{"formula": "GaAl₂B₂As₅", "sg": "R3m, rhombohedral", "case": "substitutional Pb on the Ga site, on 1 of 4 sublattice sites", "xc": "DFT (r2SCAN)", "remark": "doubtful: the moment doesn't fit the electron count, so bands are partly filled on this k-mesh", "net spin moment of the cell [μB]": 0.556, "largest spin moment on one atom [μB]": 0.108}
{"formula": "Ti₂GeSi₃ (110)", "sg": "Pmm2, orthorhombic", "case": "slab thickness = 9.0 Å", "xc": "optPBE-vdW", "remark": "doubtful: it includes the strain energy of another functional's geometry", "surface energy [J/m²]": 1.42}
{"formula": "Sc₆TaO₁₂", "sg": "R-3, rhombohedral", "xc": "GAM", "density of states within about 0.4 eV of the Fermi level [states/eV per atom]": 0.599}
{"formula": "Pb₃SnSe₄", "sg": "P4/mmm, tetragonal", "xc": "hybrid DFT (HSE06)", "volume [Å³ per atom]": 28.9}
{"formula": "ScBiSb₂Se₆", "case": "neutral Sb vacancy (3-fold site) in a sheet, relative to the pure elements, supercell of 20 atoms", "xc": "hybrid DFT (HSE06)", "remark": "doubtful: it includes the strain energy of another functional's geometry", "formation energy [eV]": 2.71}
{"formula": "naquite (FeSi)", "case": "substitutional Zn on the Si site, on 1 of 16 sublattice sites", "xc": "DFT-PBEsol", "remark": "doubtful: the moment doesn't fit the electron count, so bands are partly filled on this k-mesh", "net spin moment of the cell [μB]": 2.506, "largest spin moment on one atom [μB]": 0.650}
{"formula": "Tl₂PtCl₅Br", "sg": "I4mm, tetragonal", "xc": "hybrid DFT (HSE06)", "volume [Å³ per atom]": 28.6}
{"formula": "quartz-type GeO₂ (10-11)", "case": "slab thickness = 6.9 Å", "xc": "hybrid DFT (HSE06)", "theoretical band gap [eV]": 3.42, "measured": "bulk GeO2 (hexagonal, quartz type, P3121): band gap 6.6 eV"}